r²SCAN run on MnV2ZrO6 (manganese vanadium zirconium oxide) in No. 146 finished: largest local magnetic moment (spin contribution) = 4.258 μ_B
r2SCAN+rVV10 run on CoCrAs2 (cobalt chromium arsenide) in No. 31, (100) surface plane, 5.2 Å film finished: magnetic moment per atom = 1.02 μB/atom
r2SCAN0 run on Ga3Al3PSb5 in Pmm2, Sn substituting for Sb (site 4 of 5), 1 in 10 (remark: doubtful) finished: total spin magnetic moment of the cell = 0.498 μ_B, largest local magnetic moment (spin contribution) = 0.132 μ_B
rVV10 run on Bi2Sb4SeTe8 in No. 12, 2D sheet, 1 layer finished: directional harmonic mean hole mass ⟨1/m_h*⟩⁻¹ = 0.479 m₀
DD-RSH-CAM+SOC run on RbCu2I3 in Pnma finished: theoretical maximum gap around the Fermi energy = 4.506 eV, theoretical gap between the highest occupied and lowest unoccupied levels = 4.506 eV
rev-vdW-DF2 run on WMoO6 (tungsten molybdenum oxide) in No. 6, 2D sheet, 1 layer finished: energy of cleavage = 0.30 J m-2
PBEsol run on Sc2HfB6 (scandium hafnium boride) in No. 191, (10-10) surface plane, 9.4 Å film finished: DOS within ~0.2 eV of E_F = 0.297 states/eV per atom
r²SCAN run on Li3LaAt6 in No. 5 finished: lattice constant a = 7.801 Å, b-axis length = 13.61 Å, c-axis lattice parameter = 7.793 Å